Simulation summary

Crystal & Space group & System & Method & Result \\
\hline
gadolinium vanadate & - & thin film exposing the (100) face, around 7 Å in thickness & PBEsol & lattice constant a 6.293 Å; lattice constant b 7.187 Å; mean distance to the nearest neighbour 1.796 Å; height between the outermost atoms 6.105 Å \\
MgRh2Ga4 & #136 & neutral V_Rh, 28-atom supercell & PBEsol & density of states within about 0.4 eV of the Fermi level 0.379 states/eV per atom \\
MnCoGe & Pnma & - & HSE06 & computed band gap 0.00 eV \\
copper aluminate spinel & - & Ag_Cu, 1 in every 4 substituted & HISS & net spin moment of the cell 4 μB; largest spin moment on one atom 0.843 μB \\